[r2SCAN] AgAl₄ (I4/mmm), (101) surface, 5.7 Å film: surface energy per unit area = 0.93 J/m2
[PBEsol] Ti₃MoIr (Cmcm), (001) surface, 8.8 Å film: surface energy per unit area = 2.44 J/m2
[PBEsol] Cr₅Al (P4/mmm), (101) surface, 10.9 Å film (remark: doubtful): surface energy per unit area = 3.22 J/m2
[rMS-RPBEl] NbMoO4 (I-4m2), (100) surface, 4.0 Å film (remark: doubtful: it includes the strain energy of another functional's geometry): surface energy per unit area = 0.69 J/m2
[PET-OMat-S (machine-learned potential)] TaNbMoP3 (Cm), (010) surface, 9.8 Å film: surface energy per unit area = 2.28 J/m2
[HSE06] Zr2NiP2 (P63/mmc), (11-20) surface, 5.6 Å film (remark: doubtful: it includes the strain energy of another functional's geometry): surface energy per unit area = 2.10 J/m2
[r2SCAN] RuIr₃ (Pm-3m), (111) surface, 8.8 Å film: surface energy per unit area = 2.58 J/m2
[PBEsol] SrMgPd₄Sn₂ (R-3m), (11-20) surface, 6.8 Å film: surface energy per unit area = 1.03 J/m2
[r2SCAN+D3(BJ)] Ti₄CO (I4₁md), (110) surface, 9.9 Å film (remark: doubtful: it includes the strain energy of another functional's geometry): surface energy per unit area = 3.29 J/m2
[PET-OMat-S (machine-learned potential)] Ba₂Pt₆GaAs (R-3m), (11-20) surface, 10.0 Å film: surface energy per unit area = 0.78 J/m2
[PET-OMat-S (machine-learned potential)] MgPb2SSe2 (Imm2), (010) surface, 11.8 Å film: surface energy per unit area = 0.09 J/m2
[r2SCAN] FePTe (P21/c), (001) surface, 11.0 Å film: surface energy per unit area = 1.12 J/m2